{"formula": "the 180° domain wall on (100) in polar orthorhombic (Pca21) HfO2", "case": "with the tetragonal pattern kept and the polar layers shifted by half a cell", "xc": "HSE06 on r²SCAN+rVV10 geometries", "remark": "not checked against measurements", "wall energy [mJ/m²]": 385.6}
{"formula": "(100) 180° domain wall in orthorhombic Pca21 ZrO2", "case": "with the tetragonal pattern kept and the polar layers shifted by half a cell", "xc": "DFT (PBEsol)", "remark": "not checked against measurements; the wall didn't survive in r2SCAN+rVV10", "wall energy [mJ/m²]": 365.3, "barrier for the whole wall to move one step (with oxygen staying in its cation tetrahedron) [mJ/m²]": 6.9}
{"formula": "(010) 180° domain wall in orthorhombic Pca21 Hf0.5Zr0.5O2", "case": "with the tetragonal pattern kept and the polar layers in register, cations ordered in planes that alternate along c, at -2% biaxial strain across the polar axis", "xc": "r2SCAN meta-GGA", "remark": "not checked against measurements", "wall energy [mJ/m²]": 420.9, "barrier for the whole wall to move one step (with oxygen staying in its cation tetrahedron) [mJ/m²]": 24.1, "change in polarization across the wall (with oxygen staying in its cation tetrahedron) [μC/cm²]": 117.6}